{"compound": "hcp elemental ruthenium", "system": "uniaxial [0001] strain of +1.5%", "method": "MACE-MPA-0 (machine-learned potential)", "wavenumber of the lowest-lying optical phonon at the Brillouin zone centre (negative if imaginary) [1/cm]": 172.6}
{"compound": "intermetallic ScCu₂Ga₃", "space_group": "P6/mmm", "method": "r²SCAN", "formation energy [eV/atom]": -0.31}
{"compound": "NaLuSb₂O₆", "space_group": "R3", "method": "r2SCAN+D3(BJ)-ATM", "wavenumber of the lowest-lying optical phonon at the Brillouin zone centre (negative if imaginary) [1/cm]": 96.63, "average ε_∞": 4.260, "directionally averaged long-wavelength refractive index": 2.064, "birefringence n_∥ − n_⊥ relative to the optic axis": 0.002}
{"compound": "Mg2HgZn2Se5", "space_group": "I-4m2", "system": "at 1 GPa", "method": "r²SCAN", "relative change in volume ΔV/V_0 [%]": -1.718}